{"compound": "orthorhombic Co5In6", "space_group": "Immm", "method": "r²SCAN", "d(log moment)/d(log volume)": 2.27, "K [GPa]": 98.2}
{"compound": "tetragonal YZrSb", "space_group": "P4/nmm", "method": "r2SCAN+rVV10", "d(log moment)/d(log volume)": 1.33, "K [GPa]": 88.9}
{"compound": "orthorhombic La4SiSbN", "space_group": "Cmcm", "method": "r2SCAN+rVV10", "d(log moment)/d(log volume)": 1.17, "K [GPa]": 66.3}
{"compound": "tetragonal Sr2YCu2CrO8", "space_group": "P4/mmm", "method": "r2SCAN+U", "d(log moment)/d(log volume)": 0.65, "K [GPa]": 140}
{"compound": "tetragonal Sr5InSi2", "space_group": "I4/mcm", "method": "r²SCAN", "d(log moment)/d(log volume)": 0.18, "K [GPa]": 30.2}
{"compound": "tetragonal Y5Co2Bi", "space_group": "I4/mcm", "method": "r²SCAN", "d(log moment)/d(log volume)": 1.55, "K [GPa]": 55.7}
{"compound": "monoclinic FeIrO4", "space_group": "P2/c", "method": "r2SCAN+U", "d(log moment)/d(log volume)": 0.46, "K [GPa]": 200}
{"compound": "tetragonal CaFeCoSi2", "space_group": "I-4m2", "method": "r²SCAN", "d(log moment)/d(log volume)": 3.75, "K [GPa]": 102}
{"compound": "orthorhombic CrRuRh2", "space_group": "Pmm2", "method": "r²SCAN", "d(log moment)/d(log volume)": 1.64, "K [GPa]": 247}
{"compound": "cubic CeCd3", "space_group": "Fm-3m", "method": "r²SCAN", "d(log moment)/d(log volume)": 0.40, "K [GPa]": 58.9}
{"compound": "MgNb3Co8", "space_group": "P3m1", "method": "r²SCAN", "d(log moment)/d(log volume)": 1.12, "K [GPa]": 180}
{"compound": "Fe5CoGa2", "space_group": "Pbam", "method": "r²SCAN", "d(log moment)/d(log volume)": 0.73, "K [GPa]": 160}